HSE06 on r2SCAN geometries run on amorphous InGaZnO4 of low density (4.75 g/cm³), O atom (neighbours Ga at 1.85 Å (which has 4 O), In at 2.20 Å (4 O), In at 2.22 Å (5 O), In at 2.32 Å (4 O); 2.76 Å from the defect) at an O vacancy holding one H (charge 0; as H on metal; the missing O was bonded to 1 In, 1 Ga and 1 Zn; nearest metals In at 1.7 Å, Zn at 2.2 Å, Zn at 3.2 Å, In at 3.4 Å and Ga at 3.4 Å) (remark: not checked against measurements; a learned potential made the glass; this form is never the stable one in HSE06) finished: isotropic ¹⁷O hyperfine constant a_iso = -54.6 MHz, smallest-magnitude ¹⁷O A-tensor principal component = -45.7 MHz, intermediate-magnitude principal value of the ¹⁷O hyperfine tensor = -46.1 MHz, ¹⁷O HFC tensor principal value of greatest magnitude = -72.1 MHz